{"compound": "monoclinic La4Cr4O11", "space_group": "Pm", "method": "derived from the RPA on the spins' coupling (on r²SCAN+U's orbitals)", "lead of the best antiparallel order over parallel spins by the RPA [meV per magnetic atom]": 268}
{"compound": "orthorhombic HgNbSe3", "space_group": "Cmcm", "method": "r²SCAN+rVV10", "volume [Å³ per atom]": 22.4}